crystal & symmetry & theory & result \\
\hline
CNb$_{2}$ & No. 164 & r²SCAN & mean Bader charge (Nb) 0.93 e; mean Bader charge (C) -1.87 e \\
GeLiPaS$_{4}$ & No. 74 & r²SCAN & mean Bader charge (Li) 0.91 e; mean Bader charge (Pa) 2.34 e; mean Bader charge (Ge) 0.95 e; mean Bader charge (S) -1.05 e \\
C$_{16}$H$_{8}$N$_{4}$O$_{4}$ & No. 2 & r²SCAN+rVV10 & mean Bader charge (C) 0.51 e; mean Bader charge (H) 0.25 e; mean Bader charge (O) -1.24 e; mean Bader charge (N) -1.29 e \\
I$_{8}$In$_{2}$Pb & No. 12 & r²SCAN+rVV10 & mean Bader charge (Pb) 1.01 e; mean Bader charge (In) 1.15 e; mean Bader charge (I) -0.41 e \\
BaCmAgPo$_{3}$ & No. 63 & r²SCAN+rVV10 & mean Bader charge (Ba) 1.38 e; mean Bader charge (Cm) 1.57 e; mean Bader charge (Ag) -0.07 e; mean Bader charge (Po) -0.96 e \\
α-O$_{4}$TeV & - & r²SCAN+U+rVV10 & mean Bader charge (V) 2.15 e; mean Bader charge (Te) 2.44 e; mean Bader charge (O) -1.15 e \\
BaNpO$_{8}$P$_{2}$ & No. 15 & r²SCAN+U & mean Bader charge (Ba) 1.73 e; mean Bader charge (Np) 2.71 e; mean Bader charge (P) 3.87 e; mean Bader charge (O) -1.52 e \\
B$_{4}$CaZr & No. 191 & r²SCAN & mean Bader charge (Ca) 1.29 e; mean Bader charge (Zr) 1.74 e; mean Bader charge (B) -0.76 e \\
BiGa$_{2}$Sc$_{8}$ & No. 12 & r²SCAN & mean Bader charge (Sc) 0.85 e; mean Bader charge (Ga) -2.40 e; mean Bader charge (Bi) -1.97 e \\
Cs$_{2}$F$_{7}$Tc & No. 15 & r²SCAN & mean Bader charge (Cs) 0.95 e; mean Bader charge (Tc) 2.68 e; mean Bader charge (F) -0.65 e \\
CaCuS$_{3}$Sc & No. 62 & r²SCAN & mean Bader charge (Ca) 1.55 e; mean Bader charge (Cu) 0.44 e; mean Bader charge (Sc) 1.85 e; mean Bader charge (S) -1.28 e \\
NbSiY & No. 129 & r²SCAN & mean Bader charge (Y) 1.51 e; mean Bader charge (Nb) 0.45 e; mean Bader charge (Si) -1.96 e \\
AsCsHTl & No. 156 & r²SCAN+rVV10 & mean Bader charge (Cs) 0.73 e; mean Bader charge (Tl) 0.10 e; mean Bader charge (As) -0.46 e; mean Bader charge (H) -0.37 e \\
Co$_{6}$O$_{24}$P$_{7}$ & No. 11 & r²SCAN+U & mean Bader charge (Co) 1.57 e; mean Bader charge (P) 3.89 e; mean Bader charge (O) -1.53 e \\
Al$_{3}$C$_{3}$Ho & No. 194 & r²SCAN & mean Bader charge (Ho) 1.76 e; mean Bader charge (Al) 2.34 e; mean Bader charge (C) -2.93 e \\
MgHgSeS & R3m & r²SCAN+rVV10 & mean Bader charge (Mg) 1.67 e; mean Bader charge (Hg) 0.45 e; mean Bader charge (Se) -0.74 e; mean Bader charge (S) -1.38 e \\
Ge$_{3}$IrYb & No. 107 & r²SCAN & mean Bader charge (Yb) 1.50 e; mean Bader charge (Ir) -1.30 e; mean Bader charge (Ge) -0.07 e \\
KCmO$_{2}$ & No. 166 & r²SCAN & mean Bader charge (K) 0.81 e; mean Bader charge (Cm) 2.01 e; mean Bader charge (O) -1.41 e \\
Au$_{4}$Ga$_{4}$In$_{3}$ & No. 71 & r²SCAN & mean Bader charge (Au) -0.95 e; mean Bader charge (In) 0.63 e; mean Bader charge (Ga) 0.48 e \\
AlCaLaRh$_{2}$ & No. 44 & r²SCAN & mean Bader charge (Ca) 1.34 e; mean Bader charge (La) 1.30 e; mean Bader charge (Rh) -1.94 e; mean Bader charge (Al) 1.24 e \\
BiLa$_{5}$S$_{4}$ & No. 12 & r²SCAN+rVV10 & mean Bader charge (La) 1.56 e; mean Bader charge (Bi) -1.56 e; mean Bader charge (S) -1.56 e \\
CoIrO$_{6}$Pt & No. 163 & r²SCAN+U & mean Bader charge (Co) 1.51 e; mean Bader charge (Pt) 1.71 e; mean Bader charge (Ir) 2.17 e; mean Bader charge (O) -0.90 e \\
In$_{5}$Mg & No. 12 & r²SCAN & mean Bader charge (Mg) 1.36 e; mean Bader charge (In) -0.27 e \\
Nb$_{3}$O$_{12}$RbTe$_{2}$ & No. 57 & r²SCAN & mean Bader charge (Rb) 0.89 e; mean Bader charge (Nb) 2.89 e; mean Bader charge (Te) 2.43 e; mean Bader charge (O) -1.20 e \\
AlPd$_{6}$Sc$_{2}$ & No. 166 & r²SCAN & mean Bader charge (Sc) 1.71 e; mean Bader charge (Pd) -0.91 e; mean Bader charge (Al) 2.02 e \\
In$_{3}$PdSr$_{4}$ & No. 25 & r²SCAN & mean Bader charge (Sr) 1.31 e; mean Bader charge (Pd) -1.51 e; mean Bader charge (In) -1.24 e \\
MgOY$_{3}$ & No. 221 & r²SCAN & mean Bader charge (Y) 0.82 e; mean Bader charge (Mg) -0.85 e; mean Bader charge (O) -1.61 e \\
PtBr3 & R-3 & r²SCAN+rVV10 & mean Bader charge (Pt) 0.51 e; mean Bader charge (Br) -0.17 e \\
ScPdAgAl & F-43m & r²SCAN & mean Bader charge (Sc) 1.60 e; mean Bader charge (Pd) -1.52 e; mean Bader charge (Ag) -1.02 e; mean Bader charge (Al) 0.94 e \\
AlF$_{6}$RbSr & No. 74 & r²SCAN & mean Bader charge (Rb) 0.93 e; mean Bader charge (Sr) 1.72 e; mean Bader charge (Al) 2.64 e; mean Bader charge (F) -0.88 e \\
B$_{12}$CaY & No. 123 & r²SCAN & mean Bader charge (Ca) 1.55 e; mean Bader charge (Y) 1.96 e; mean Bader charge (B) -0.29 e \\
Cr$_{2}$NRh & No. 160 & r²SCAN & mean Bader charge (Cr) 1.11 e; mean Bader charge (Rh) -0.69 e; mean Bader charge (N) -1.54 e \\